HSE06 gives BaY2S3 (P-3m1, No. 164) a calculated band-gap energy of 0.0 eV. r2SCAN+rVV10 gives K2Pu2VS6 (C2/m) a plutonium site moment of 4.30 μB and a vanadium site moment of 1.99 μB.